At the r2SCAN level, Y$_{12}$Cu$_{5}$Bi (Immm, #71) shows a bulk elastic modulus of 53 GPa.
According to r2SCAN, Ti$_{5}$Si (R32, #155) has a bulk elastic modulus of 129 GPa.